With rev-vdW-DF2, we obtain for Ir(100) with adsorbed BHF (remark: some starts fell apart, so it may be short-lived) an adsorbate net charge from Bader charge analysis of 0.06 e, a work function change upon adsorption at one adsorbate per 1.19 nm² of 0.18 eV and an upper end of the adsorbate's harmonic vibrational spectrum of 2350 1/cm.
With rev-vdW-DF2, we obtain for Al(CH3)2/Al3Ta(110) (Al termination, CH3O precoverage 8.6 nm⁻²) (simulation cell of 1.4 nm² in the surface plane) (remark: the surface itself rearranges; the layer rearranges into a higher form than its reference, and a lower one may exist; an adsorbed state may be short-lived; the layer has a lower arrangement that the search missed) an adsorbate net charge from Bader charge analysis of 0.88 e, a work function change upon adsorption, ΔΦ of 0.25 eV and an upper end of the adsorbate's harmonic vibrational spectrum of 3035 1/cm.
With rev-vdW-DF2, we obtain for N2 on Rh(111) with 3.0 preadsorbed PF3 per nm² (simulation cell of 1.01 nm² in the surface plane) an adsorbate net charge from Bader charge analysis of -0.16 e, a work function change upon adsorption, ΔΦ of 0.00 eV and an upper end of the adsorbate's harmonic vibrational spectrum of 2162 1/cm.
With rev-vdW-DF2, we obtain for SiHI2 adsorbed on Si-terminated IrSi(011) (axes b < a < c) precovered with 7.6 Si per nm² (simulation cell of 1.57 nm² in the surface plane) an adsorbate net charge from Bader charge analysis of -0.53 e, a work function change upon adsorption, ΔΦ of -0.14 eV and an upper end of the adsorbate's harmonic vibrational spectrum of 2133 1/cm.
Calculations on SiHCl3 adsorbed on Ru/Si-terminated CsCl-type RuSi(110) precovered with 3.1 PF3 per nm² (simulation cell of 0.97 nm² in the surface plane) with rev-vdW-DF2 yield an adsorbate net charge from Bader charge analysis of 0.00 e, a work function change upon adsorption, ΔΦ of 0.11 eV and an upper end of the adsorbate's harmonic vibrational spectrum of 2219 1/cm.
With rev-vdW-DF2, we obtain for adsorbed Al(CH3)2Cl on the Al-terminated RuAl(100) slab with a preadsorbed acac coverage of 2.5 nm⁻² (1.61 nm² cell, acac: acetylacetonate) an adsorbate net charge from Bader charge analysis of -0.06 e, a work function change upon adsorption, ΔΦ of 0.13 eV and an upper end of the adsorbate's harmonic vibrational spectrum of 3006 1/cm.
Calculations on CF2 on C(111):H (diamond, one H per topmost C) (molecular adsorption, coverage 1.14 nm⁻²) with r²SCAN+rVV10 yield a Q_Bader(adsorbate), net of -0.04 e and an E_vac(after adsorption) − E_vac(before adsorption) of 0.04 eV.
Calculations on the adsorbed Ta(CH3O)4(NH) species on the N-terminated (10-11) facet of ε-phase TaN with rev-vdW-DF2 yield an adsorbate net charge from Bader charge analysis of -0.90 e, a work function change upon adsorption at one adsorbate per 1.96 nm² of -0.64 eV and an upper end of the adsorbate's harmonic vibrational spectrum of 3242 1/cm.
With rev-vdW-DF2, we obtain for NH2 on the Ru(10-15) surface at a 2,4-dimethylpentadienyl precoverage of 1.2 nm⁻² (1.69 nm² cell, dmpd: 2,4-dimethylpentadienyl) an adsorbate net charge from Bader charge analysis of -0.36 e, a work function change upon adsorption, ΔΦ of -0.13 eV and an upper end of the adsorbate's harmonic vibrational spectrum of 3441 1/cm.
Calculations on ZrHCl3/D0_23-ZrAl3(110) (Al-terminated) with rev-vdW-DF2 yield an adsorbate net charge from Bader charge analysis of -1.54 e, a work function change upon adsorption at one adsorbate per 1.47 nm² of 0.15 eV and an upper end of the adsorbate's harmonic vibrational spectrum of 1283 1/cm.
Calculations on CH3CH2I on Mo(110) with 3.6 preadsorbed PF3 per nm² (simulation cell of 1.12 nm² in the surface plane) with rev-vdW-DF2 yield an adsorbate net charge from Bader charge analysis of 0.04 e, a work function change upon adsorption, ΔΦ of -0.51 eV and an upper end of the adsorbate's harmonic vibrational spectrum of 3094 1/cm.
Calculations on WF6 on Si-terminated tetragonal WSi2(112) with 3.2 N(CH3)2 nm⁻² preadsorbed (simulation cell of 1.24 nm² in the surface plane) with rev-vdW-DF2 yield an adsorbate net charge from Bader charge analysis of -1.48 e, a work function change upon adsorption, ΔΦ of 0.67 eV and an upper end of the adsorbate's harmonic vibrational spectrum of 655 1/cm.